H/Si(100)-(2×1) at 1 ML coverage (one H on each dimerized Si), band of the Si-H stretch of SiH bonded to three Si (2 modes per cell) at the reacting site before the step Si-H* + HfI4 → Si-HfI3* + HI, 1.2 nm² cell
functional: GGA-PBEsol
remark: not checked against measurements; rough, from few k-points
in-plane infrared intensity Ix + Iy per cell: 38 km/mol